Simulation summary

Pt3Ni (space group Pmmm), (110) surface, 8.8 Å film | HSE12 | computed band gap E_g: 0.00 eV
TlHfS2F (space group P21/m), (010) surface, 12.7 Å film | PBEsol | electron affinity (EA): 4.51 eV